DFT results

r²SCAN+rVV10 run on a-SiO₂ (4.1 OH/nm²), reaction SiMe(NMe2)3 → SiC7H21N3(H)* (in which the surface's O-H bond parts, with what it took from the surface in brackets; SiMe(NMe2)3 = tris(dimethylamino)(methyl)silane), 1.45 nm² of surface per supercell (remark: one patch of a glass that a learned potential made; the reference surface relaxed to a lower form; the slab has a lower form) finished: length of the new N-H bond in the product = 1.06 Å
r²SCAN+rVV10 run on a-Al₂O₃ (7.2 OH/nm²), reaction Ti(NMe2)4 → TiC8H24N4(H)* (in which the surface's O-H bond parts, with what it took from the surface in brackets; Ti(NMe2)4 = tetrakis(dimethylamido)titanium), 1.11 nm² of surface per supercell (remark: one patch of a glass that a learned potential made; the slab has a lower form) finished: length of the new N-H bond in the product = 1.04 Å
r²SCAN+rVV10 run on β-Si₃N₄(0001) with surface densities of 6.0 NH₂/nm² and 6.0 NH/nm², etch step (*N)SiF3 + H(g) → *NH + SiF3(g) (H• breaking the last Si-N back bond, from the N side; once the site has reacted with 2 HF; the site also has a dative bond to *NH2), periodic surface cell, 1.50 nm² in area finished: length of the new N-H bond in the product = 1.01 Å
r²SCAN+rVV10 run on a-TiO₂ (4.1 OH/nm²), reaction pyridine → C5H5N(H)* (in which the surface's O-H bond parts, with what it took from the surface in brackets), 1.46 nm² of surface per supercell (remark: one patch of a glass that a learned potential made) finished: length of the new N-H bond in the product = 1.07 Å
r²SCAN+rVV10 run on GaN(10-10), with one F on each top Ga and one H on each top N, etch step *NH + HBr(g) → Br (on 1 Ga) + *NH-H (HBr splitting its H-Br bond), 0.99 nm² cell finished: length of the new N-H bond in the product = 1.02 Å